Calculated properties

- LuSi2TaO8 [I-4], +1.2% biaxial strain in the (001) plane: PBE (remark: doubtful: the k-points may have missed a band edge, or a crossing of bands) CBM effective mass 4.98 m0
- In2Ga3AlN6 [Cm]: PBE CBM effective mass 0.12 m0